Relaxed structures from a DFT study of randomly placed W atoms on Ir sites in Ir (Fm-3m); 2.9 per 100 lattice sites

They can include metastable forms, forms that only their symmetry keeps from distorting, and reference structures, such as a clean host or a free molecule. Many lattices were held, and may come from another functional. Learned potentials proposed many of the starting structures, and made any amorphous part.

A periodic cell (202 Ir and 6 W atoms), relaxed in PBEsol with the lattice free:
208
Lattice="3.8418 -9.5951 9.5965 3.8363 -7.6781 -11.5154 13.4298 5.7543 0.0038" pbc="T T T"
Ir 5.805 -7.676 -9.607
Ir 7.667 -5.764 -9.593
Ir 11.518 -5.751 -9.588
Ir 13.436 -3.85 -9.597
Ir 17.247 -3.851 -9.582
Ir 9.598 -3.841 -9.597
Ir 15.352 -1.925 -9.593
Ir 5.752 -9.595 -7.685
Ir 9.589 -9.595 -7.685
Ir 3.826 -7.682 -7.664
Ir 7.677 -7.694 -7.68
Ir 11.524 -7.68 -7.667
Ir 5.772 -5.763 -7.69
Ir 9.595 -5.762 -7.678
Ir 13.439 -5.762 -7.688
Ir 17.26 -5.767 -7.69
Ir 15.35 -3.867 -7.693
Ir 7.675 -3.829 -7.663
Ir 11.515 -3.841 -7.679
Ir 13.432 -1.925 -7.671
Ir 15.344 -0.007 -7.672
Ir 9.593 -11.519 -5.759
Ir 7.674 -9.597 -5.759
Ir 5.752 -7.682 -5.761
Ir 9.594 -7.682 -5.761
Ir 13.433 -7.677 -5.757
Ir 17.267 -7.675 -5.762
Ir 3.831 -5.772 -5.765
Ir 15.35 -5.759 -5.75
Ir 5.751 -3.839 -5.753
Ir 9.596 -3.843 -5.76
Ir 13.432 -3.841 -5.762
Ir 7.69 -1.932 -5.785
Ir 11.511 -1.921 -5.755
Ir 5.772 -11.521 -5.745
Ir 11.533 -9.597 -5.742
Ir 11.496 -5.762 -5.744
Ir 7.67 -5.745 -5.742
Ir 17.253 -3.841 -5.735
Ir 15.347 -1.895 -5.727
Ir 13.436 -0.002 -5.742
Ir 15.349 1.903 -5.744
Ir 9.597 -13.436 -3.838
Ir 7.679 -11.515 -3.842
Ir 11.5 -11.502 -3.834
Ir 15.355 -11.516 -3.834
Ir 5.77 -9.614 -3.841
Ir 9.596 -9.597 -3.842
Ir 13.434 -9.601 -3.834
Ir 17.27 -9.599 -3.834
Ir 3.832 -7.664 -3.835
Ir 7.675 -7.682 -3.843
Ir 11.515 -7.681 -3.834
Ir 15.346 -7.681 -3.842
Ir 19.184 -7.683 -3.833
Ir 5.76 -5.756 -3.838
Ir 9.593 -5.763 -3.836
Ir 13.431 -5.76 -3.843
Ir 17.268 -5.765 -3.836
Ir 11.497 -3.859 -3.839
Ir 3.834 -3.839 -3.835
Ir 7.669 -3.836 -3.833
Ir 15.348 -3.844 -3.836
Ir 5.767 -1.902 -3.821
Ir 9.593 -1.921 -3.839
Ir 13.439 -1.916 -3.841
Ir 7.684 0.012 -3.842
Ir 11.507 -0.004 -3.831
W 15.341 -0.008 -3.841
Ir 13.44 1.905 -3.83
Ir 9.594 -15.359 -1.917
Ir 7.66 -13.411 -1.915
Ir 11.515 -13.429 -1.921
Ir 15.372 -13.425 -1.929
Ir 5.751 -11.514 -1.917
Ir 9.592 -11.52 -1.919
Ir 13.432 -11.524 -1.918
Ir 17.278 -11.518 -1.919
Ir 7.679 -9.598 -1.918
Ir 11.511 -9.595 -1.912
Ir 15.348 -9.6 -1.919
Ir 19.19 -9.603 -1.91
Ir 5.759 -7.676 -1.92
Ir 9.598 -7.682 -1.917
Ir 13.431 -7.679 -1.916
Ir 17.267 -7.684 -1.913
Ir 3.828 -5.775 -1.943
Ir 7.689 -5.78 -1.922
Ir 11.516 -5.761 -1.918
Ir 15.35 -5.758 -1.919
Ir 1.934 -3.836 -1.93
Ir 5.751 -3.827 -1.913
Ir 9.59 -3.838 -1.915
Ir 13.439 -3.844 -1.921
Ir 17.272 -3.839 -1.918
W 3.831 -1.967 -1.949
Ir 11.524 -1.957 -1.932
Ir 7.689 -1.922 -1.926
Ir 15.341 -1.905 -1.926
Ir 5.739 -0.01 -1.911
Ir 9.58 0.007 -1.914
Ir 13.419 -0.019 -1.927
Ir 11.519 1.913 -1.923
Ir 13.413 3.837 -1.927
Ir 7.668 -15.345 0.005
Ir 9.592 -13.433 0.003
Ir 7.675 -11.512 0.006
Ir 11.514 -11.521 0.003
Ir 15.339 -11.486 0.017
Ir 5.758 -9.592 -0.005
Ir 9.595 -9.601 0.004
Ir 13.426 -9.595 0.001
Ir 17.272 -9.602 0.008
Ir 3.842 -7.667 -0.007
Ir 7.68 -7.683 0
Ir 11.515 -7.678 0.003
Ir 15.349 -7.679 0
Ir 19.186 -7.68 0.015
Ir 5.773 -5.753 0.015
Ir 9.598 -5.755 -0.001
Ir 13.436 -5.76 0.005
Ir 17.271 -5.764 0
Ir 15.353 -3.856 0.012
Ir 3.829 -3.817 -0.006
Ir 7.679 -3.848 0.003
Ir 11.513 -3.839 0
Ir 1.974 -1.892 0.014
Ir 5.7 -1.908 -0.001
Ir 9.58 -1.917 0.003
Ir 13.431 -1.923 0
Ir 0.008 -0.007 0.002
Ir 7.668 0.006 -0.004
Ir 11.49 0.005 0.029
Ir 15.344 0.001 0.006
W 3.843 0.079 0.001
Ir 5.775 1.919 0.004
Ir 9.589 1.918 0.002
Ir 13.411 1.902 0.007
Ir 11.525 3.821 0.01
Ir 7.679 -13.438 1.927
Ir 5.756 -11.494 1.91
Ir 9.591 -11.518 1.926
Ir 13.436 -11.518 1.92
Ir 7.682 -9.594 1.923
Ir 11.511 -9.594 1.925
Ir 15.334 -9.593 1.911
Ir 5.756 -7.677 1.916
Ir 9.603 -7.677 1.922
Ir 13.429 -7.674 1.926
Ir 17.272 -7.681 1.924
Ir 3.834 -5.774 1.929
Ir 7.693 -5.772 1.916
Ir 11.516 -5.758 1.924
Ir 15.353 -5.761 1.921
Ir 1.928 -3.825 1.908
Ir 5.748 -3.829 1.917
Ir 9.597 -3.836 1.922
Ir 13.433 -3.839 1.924
Ir 17.27 -3.838 1.919
Ir 7.671 -1.945 1.944
Ir 11.507 -1.925 1.919
Ir 15.362 -1.937 1.916
Ir 5.733 -0.014 1.908
Ir 9.591 0.008 1.921
Ir 13.404 -0.011 1.915
W 11.528 1.922 1.94
W 3.834 -1.959 1.954
Ir 7.678 -11.515 3.839
Ir 5.762 -9.601 3.845
Ir 9.598 -9.595 3.847
Ir 13.44 -9.593 3.841
Ir 3.845 -7.675 3.84
Ir 7.663 -7.666 3.815
Ir 11.514 -7.676 3.841
Ir 15.366 -7.679 3.825
Ir 5.756 -5.756 3.84
Ir 9.599 -5.759 3.842
Ir 13.433 -5.759 3.847
Ir 17.258 -5.765 3.824
Ir 3.83 -3.828 3.826
Ir 7.676 -3.842 3.84
Ir 11.514 -3.824 3.827
Ir 15.346 -3.842 3.842
Ir 9.594 -1.92 3.845
Ir 13.43 -1.916 3.838
Ir 11.51 0.011 3.831
Ir 15.348 -0.003 3.841
Ir 7.678 -5.744 5.745
Ir 17.264 -3.839 5.742
Ir 5.76 -11.511 5.769
Ir 7.683 -9.611 5.768
Ir 5.769 -7.68 5.76
Ir 9.607 -7.68 5.774
Ir 13.43 -7.681 5.772
Ir 3.844 -5.776 5.773
Ir 11.517 -5.772 5.775
Ir 15.341 -5.742 5.766
Ir 9.597 -3.846 5.763
Ir 13.43 -3.843 5.762
Ir 11.517 -1.941 5.772
Ir 15.346 -1.916 5.755
Ir 5.791 -9.614 7.694
Ir 3.835 -7.663 7.685
Ir 7.679 -7.685 7.691
W 11.518 -7.666 7.666
Ir 9.605 -5.77 7.68
Ir 13.425 -5.775 7.682
Ir 15.377 -3.806 7.668

A periodic cell (202 Ir and 6 W atoms), relaxed in PBEsol with the lattice free:
208
Lattice="3.8366 -7.6772 -11.5152 -11.5138 3.8383 -7.678 7.6739 11.5132 -3.8365" pbc="T T T"
Ir -1.937 3.851 -21.112
Ir -0.002 5.753 -21.109
Ir -5.775 -1.907 -19.194
Ir -3.837 -0.003 -19.19
Ir -1.931 1.922 -19.18
Ir -3.843 3.833 -19.188
Ir 0.002 3.833 -19.198
Ir -1.918 5.75 -19.194
Ir 1.902 5.767 -19.158
Ir -0.005 7.676 -19.187
Ir -5.76 -3.84 -17.275
Ir -7.681 -1.923 -17.271
Ir -3.84 -1.924 -17.268
Ir -5.76 -0.002 -17.27
Ir -3.837 1.916 -17.27
Ir -0.005 1.915 -17.281
Ir 3.838 1.917 -17.273
Ir -1.918 3.836 -17.276
Ir 1.916 3.834 -17.271
Ir 5.749 3.836 -17.275
Ir -3.844 5.757 -17.276
Ir -0.004 5.756 -17.27
Ir 3.838 5.759 -17.268
Ir -1.939 7.677 -17.286
Ir 1.917 7.675 -17.274
Ir -0.004 9.597 -17.27
Ir -1.939 -0.005 -17.249
Ir -3.838 -3.852 -15.366
Ir 0.001 -3.836 -15.353
Ir -5.759 -1.923 -15.352
Ir 1.919 -1.924 -15.359
Ir -7.693 -0.001 -15.371
Ir -3.846 -0.002 -15.356
Ir 0.016 -0.002 -15.373
Ir 3.835 -0.004 -15.355
Ir -5.757 1.92 -15.36
Ir -1.919 1.915 -15.35
Ir 1.915 1.922 -15.353
Ir 5.756 1.919 -15.352
Ir 3.836 3.837 -15.353
Ir 7.675 3.837 -15.353
Ir -3.843 3.855 -15.374
Ir -1.918 5.744 -15.372
Ir -3.837 7.677 -15.352
Ir -1.915 9.595 -15.355
Ir 1.931 9.58 -15.381
Ir -1.922 -1.906 -15.332
Ir -0.002 3.837 -15.35
Ir 1.914 5.77 -15.34
Ir 5.754 5.755 -15.349
Ir -0.007 7.665 -15.338
Ir 3.821 7.676 -15.336
Ir -1.907 -3.838 -13.454
Ir -1.938 3.816 -13.451
Ir -0.018 -5.757 -13.42
Ir 1.921 -3.838 -13.44
Ir -3.839 -1.908 -13.422
Ir 0 -1.924 -13.432
Ir 3.841 -1.905 -13.421
Ir -9.589 0.002 -13.43
Ir -5.742 0.017 -13.44
Ir -1.932 -0.004 -13.422
Ir 1.915 -0.003 -13.436
Ir 5.757 -0.002 -13.434
Ir -7.66 1.905 -13.433
Ir -3.84 1.909 -13.42
Ir -0.001 1.923 -13.434
Ir 3.837 1.92 -13.436
Ir 7.67 1.916 -13.425
Ir -5.758 3.837 -13.433
Ir 1.917 3.838 -13.434
Ir 5.774 3.821 -13.431
Ir 9.588 3.837 -13.428
Ir -3.833 5.756 -13.433
Ir 0.005 5.77 -13.429
Ir 3.832 5.769 -13.439
Ir 7.668 5.755 -13.434
Ir -5.77 7.674 -13.447
Ir -1.924 7.684 -13.427
W 1.923 7.674 -13.442
Ir 5.753 7.674 -13.435
Ir -3.837 9.59 -13.423
Ir 0.005 9.589 -13.433
Ir -1.928 11.518 -13.423
W -1.929 9.629 -11.556
Ir 1.918 -5.761 -11.519
Ir 0.013 -3.855 -11.515
Ir 3.837 -3.838 -11.518
Ir -1.934 -1.906 -11.512
Ir 1.917 -1.921 -11.517
Ir 5.757 -1.921 -11.512
Ir -7.68 -0.003 -11.516
W -3.835 -0.004 -11.52
Ir 0.004 0 -11.513
Ir 3.835 -0.003 -11.518
Ir -9.604 1.938 -11.544
Ir -5.751 1.898 -11.517
Ir -1.916 1.909 -11.528
Ir 1.917 1.92 -11.514
Ir 5.75 1.918 -11.517
Ir -3.842 3.844 -11.513
Ir 3.837 3.841 -11.519
Ir 7.675 3.835 -11.509
Ir -7.696 3.853 -11.518
Ir 0.016 3.857 -11.508
Ir -5.771 5.757 -11.532
Ir -1.922 5.756 -11.505
Ir 1.924 5.754 -11.525
Ir 5.754 5.755 -11.514
Ir 9.585 5.761 -11.514
Ir -3.793 7.692 -11.501
Ir -0.027 7.686 -11.509
Ir 3.817 7.663 -11.513
Ir 7.665 7.68 -11.517
Ir -5.753 9.592 -11.509
Ir 1.912 9.578 -11.528
Ir -3.835 11.506 -11.509
Ir -0.006 11.514 -11.498
Ir -1.926 13.436 -11.51
Ir 1.918 -3.839 -9.598
Ir -3.847 -1.915 -9.601
Ir -0.007 -1.935 -9.617
Ir 3.833 -1.916 -9.594
Ir -5.758 0.003 -9.593
Ir -1.919 0.014 -9.605
Ir 1.913 0 -9.595
Ir 5.75 -0.002 -9.594
Ir -7.672 1.914 -9.592
Ir -3.855 1.915 -9.617
Ir -0.008 1.92 -9.598
Ir 3.853 1.91 -9.612
Ir -9.595 3.837 -9.594
Ir -5.774 3.805 -9.586
Ir -1.922 3.837 -9.594
Ir 1.938 3.799 -9.576
Ir 5.753 3.837 -9.6
Ir -7.657 5.757 -9.581
Ir -3.835 5.76 -9.595
Ir -0.001 5.787 -9.613
Ir 3.831 5.753 -9.597
Ir 7.673 5.758 -9.591
Ir -5.755 7.674 -9.599
Ir 1.918 7.684 -9.593
Ir 5.769 7.682 -9.581
Ir -7.67 9.592 -9.595
Ir -3.803 9.585 -9.611
Ir -0.04 9.58 -9.61
Ir 3.81 9.582 -9.601
Ir -1.918 11.505 -9.608
Ir 1.929 11.546 -9.592
Ir 0.01 13.429 -9.605
W -1.933 7.638 -9.547
Ir -1.905 -1.93 -7.681
Ir 1.915 -1.916 -7.678
Ir -3.851 0.007 -7.677
Ir 3.837 -0.004 -7.675
W -5.738 1.931 -7.676
Ir -1.906 1.921 -7.666
Ir 1.906 1.916 -7.663
Ir 5.751 1.92 -7.676
Ir -7.668 3.822 -7.676
Ir -3.849 3.837 -7.665
Ir -0.007 3.826 -7.666
Ir 3.835 3.839 -7.674
Ir -5.758 5.76 -7.68
Ir -1.899 5.777 -7.681
Ir 1.911 5.753 -7.678
Ir 5.738 5.752 -7.691
Ir -3.834 7.677 -7.692
Ir -0.005 7.674 -7.686
Ir 3.836 7.671 -7.679
Ir 7.672 7.68 -7.674
Ir -1.919 9.585 -7.686
Ir 1.924 9.575 -7.65
Ir 5.755 9.6 -7.675
Ir -0.007 11.511 -7.68
Ir 3.843 11.513 -7.677
Ir 0.007 0.01 -7.65
Ir 0 -1.921 -5.758
Ir -1.915 0.009 -5.761
Ir 1.905 0.015 -5.762
Ir -3.848 1.919 -5.771
W -0.006 1.922 -5.757
Ir 3.839 1.919 -5.76
Ir -5.754 3.831 -5.768
Ir 1.906 3.828 -5.76
Ir -3.859 5.771 -5.762
Ir 0.003 5.754 -5.752
Ir 3.858 5.77 -5.752
Ir -1.918 7.674 -5.756
Ir 5.76 7.675 -5.755
Ir 3.84 9.599 -5.758
Ir 5.76 11.515 -5.761
Ir -1.917 3.81 -5.736
Ir 1.939 7.67 -5.737
Ir 7.673 9.583 -5.741
Ir -0.001 0.013 -3.85
Ir -5.754 1.917 -3.836
Ir -1.89 1.919 -3.828
Ir 1.911 1.918 -3.849
Ir 0.007 3.826 -3.847
Ir 3.84 3.838 -3.837
Ir 1.921 5.756 -3.839
Ir 3.843 7.675 -3.833
Ir 5.738 9.613 -3.836
Ir 0.002 1.921 -1.915
Ir 1.921 3.838 -1.917
Ir -0.002 -0.001 -0.002

A periodic cell (202 Ir and 6 W atoms), relaxed in PBEsol with the lattice free:
208
Lattice="0.0001 11.5074 -7.6727 0.0002 -7.6725 -11.5101 -15.3629 0 0.0002" pbc="T T T"
Ir -3.832 3.835 -19.172
Ir -0.011 3.837 -19.174
Ir -11.545 1.907 -17.267
Ir -7.659 1.928 -17.264
Ir -3.812 1.91 -17.265
Ir -0.025 1.94 -17.264
Ir -13.439 3.827 -17.27
Ir -9.589 3.845 -17.265
Ir -5.773 3.846 -17.268
W -1.92 3.83 -17.268
Ir -11.523 -0.015 -15.354
Ir -9.603 1.904 -15.365
Ir -1.921 1.931 -15.355
Ir -3.831 3.837 -15.359
Ir -0.013 3.833 -15.356
Ir -7.676 3.854 -15.353
Ir -13.473 5.738 -15.362
Ir -9.605 5.733 -15.362
Ir -5.739 5.741 -15.373
Ir -1.908 5.728 -15.356
Ir -15.359 0 -15.348
Ir -7.683 0.002 -15.346
Ir -3.839 0.001 -15.346
Ir -13.445 1.926 -15.344
Ir -5.756 1.924 -15.345
Ir -11.524 3.835 -15.345
Ir -13.445 -3.84 -13.43
Ir -9.602 -3.835 -13.425
Ir -5.758 -3.842 -13.42
Ir -1.919 -3.822 -13.447
Ir -11.523 -1.918 -13.419
Ir -7.664 -1.902 -13.421
Ir -3.843 -1.921 -13.423
Ir -0.011 -1.918 -13.414
Ir -13.444 0.005 -13.439
Ir -9.605 0.004 -13.43
Ir -5.755 0.007 -13.431
Ir -1.922 -0.012 -13.417
Ir -11.521 1.935 -13.418
Ir -7.684 1.9 -13.418
Ir -3.836 1.922 -13.436
Ir 0 1.913 -13.436
Ir -13.428 3.835 -13.41
Ir -5.78 3.841 -13.418
Ir -1.918 3.834 -13.421
Ir -9.6 3.851 -13.423
Ir -15.36 5.754 -13.428
Ir -11.528 5.76 -13.403
Ir -7.692 5.761 -13.411
Ir -3.828 5.76 -13.411
Ir -7.676 -7.661 -11.499
Ir -13.444 -5.753 -11.504
Ir -9.588 -5.765 -11.51
Ir -5.768 -5.764 -11.511
Ir -1.926 -5.761 -11.49
Ir -11.52 -3.84 -11.51
Ir -7.682 -3.848 -11.492
Ir -3.842 -3.844 -11.504
Ir 0 -3.846 -11.508
Ir -13.46 -1.918 -11.531
Ir -9.616 -1.923 -11.535
Ir -5.747 -1.921 -11.53
Ir -1.904 -1.917 -11.523
Ir -15.361 0.003 -11.509
Ir -11.521 0.004 -11.511
Ir -7.683 -0.002 -11.501
Ir -3.843 0.002 -11.506
Ir -13.458 1.899 -11.506
Ir -9.598 1.926 -11.521
Ir -5.746 1.913 -11.519
Ir -1.92 1.915 -11.51
Ir -15.358 3.83 -11.513
Ir -11.51 3.846 -11.508
Ir -7.693 3.844 -11.515
Ir -3.842 3.831 -11.515
W -9.6 5.749 -11.503
Ir -5.758 5.742 -11.502
Ir -13.444 5.757 -11.507
Ir -1.922 5.753 -11.517
Ir -15.358 7.671 -11.509
Ir -11.513 7.664 -11.507
Ir -7.691 7.667 -11.516
Ir -3.846 7.674 -11.511
Ir -11.529 -5.753 -9.587
W -7.676 -5.755 -9.589
Ir -3.829 -5.767 -9.591
Ir -0.012 -5.768 -9.594
Ir -13.422 -3.821 -9.591
Ir -9.599 -3.836 -9.585
Ir -5.781 -3.816 -9.587
Ir -1.927 -3.829 -9.593
Ir -11.525 -1.906 -9.578
Ir -7.68 -1.919 -9.569
Ir -3.839 -1.91 -9.585
Ir 0.001 -1.924 -9.591
Ir -13.441 -0.004 -9.588
Ir -9.599 -0.021 -9.576
Ir -5.763 -0.016 -9.578
Ir -1.923 -0.002 -9.587
Ir -11.52 1.902 -9.608
Ir -7.686 1.917 -9.586
Ir -3.839 1.912 -9.592
Ir 0.001 1.913 -9.589
Ir -13.44 3.839 -9.592
Ir -9.599 3.845 -9.61
Ir -5.765 3.831 -9.595
Ir -1.92 3.834 -9.593
Ir -11.514 5.75 -9.605
Ir -3.842 5.75 -9.59
Ir -7.674 5.751 -9.615
Ir -0.01 5.751 -9.614
Ir -13.441 7.667 -9.585
Ir -9.603 7.655 -9.604
Ir -5.759 7.671 -9.591
Ir -1.921 7.653 -9.602
Ir -11.522 9.602 -9.606
Ir -7.683 9.569 -9.61
Ir -3.839 9.594 -9.584
Ir -0.001 9.586 -9.582
Ir -11.504 -3.827 -7.672
Ir -7.685 -3.826 -7.665
Ir -3.852 -3.825 -7.677
Ir -0.004 -3.837 -7.673
Ir -13.446 -1.921 -7.667
W -9.601 -1.907 -7.682
W -5.765 -1.92 -7.663
Ir -1.917 -1.92 -7.669
Ir -15.361 0 -7.671
Ir -11.511 -0.006 -7.671
Ir -7.679 -0.028 -7.673
Ir -3.856 -0.013 -7.672
Ir -13.455 1.938 -7.675
Ir -9.62 1.922 -7.656
Ir -5.744 1.941 -7.678
Ir -1.905 1.932 -7.675
Ir -15.359 3.836 -7.672
Ir -11.52 3.843 -7.664
Ir -7.687 3.83 -7.674
Ir -3.837 3.832 -7.673
Ir -1.917 5.749 -7.672
Ir -9.613 5.754 -7.657
Ir -5.747 5.753 -7.659
Ir -15.361 7.673 -7.672
Ir -11.523 7.66 -7.671
Ir -7.686 7.67 -7.68
Ir -3.837 7.675 -7.674
Ir -13.446 9.583 -7.684
Ir -9.601 9.601 -7.656
Ir -5.758 9.587 -7.676
Ir -1.921 9.599 -7.672
Ir -11.527 11.504 -7.67
Ir -13.449 5.746 -7.647
Ir -13.439 -3.836 -5.758
Ir -9.603 -3.834 -5.754
Ir -5.761 -3.831 -5.769
Ir -11.51 -1.923 -5.767
Ir -7.68 -1.91 -5.767
Ir -3.855 -1.915 -5.768
Ir 0.001 -1.916 -5.756
Ir -13.441 0.005 -5.756
Ir -9.602 -0.007 -5.759
Ir -5.763 -0.008 -5.766
Ir -1.925 0 -5.758
Ir -7.663 1.901 -5.757
Ir -3.84 1.917 -5.752
Ir -13.431 3.847 -5.752
Ir -9.609 3.846 -5.757
Ir -5.764 3.833 -5.751
Ir -1.916 3.836 -5.751
W -11.526 5.757 -5.763
Ir -7.68 5.751 -5.758
Ir -3.84 5.758 -5.756
Ir -0.002 5.764 -5.757
Ir -13.419 7.646 -5.754
Ir -9.615 7.663 -5.758
Ir -5.78 7.661 -5.754
Ir -1.915 7.666 -5.753
Ir -1.924 -3.816 -5.74
Ir -11.525 1.91 -5.748
Ir -0.016 1.904 -5.745
Ir -11.524 3.85 -3.85
Ir -13.476 -1.905 -3.824
Ir -9.619 -1.91 -3.82
Ir -5.727 -1.905 -3.818
Ir -1.905 -1.918 -3.816
Ir -11.524 0 -3.842
Ir -7.681 -0.004 -3.838
Ir -3.84 0.002 -3.835
Ir -0.001 0.005 -3.832
Ir -13.442 1.921 -3.838
Ir -9.601 1.936 -3.822
Ir -5.761 1.932 -3.819
Ir -1.922 1.912 -3.833
Ir -15.358 3.843 -3.842
Ir -7.685 3.841 -3.833
Ir -3.84 3.842 -3.838
Ir -13.433 5.752 -3.839
Ir -9.614 5.754 -3.846
Ir -5.761 5.754 -3.838
Ir -1.917 5.758 -3.838
Ir -13.431 0.002 -1.93
Ir -9.599 -0.003 -1.915
Ir -5.778 0.003 -1.93
Ir -1.918 0.001 -1.919
Ir -11.538 1.905 -1.916
Ir -7.685 1.922 -1.924
Ir -3.82 1.918 -1.93
Ir -0.001 1.922 -1.918
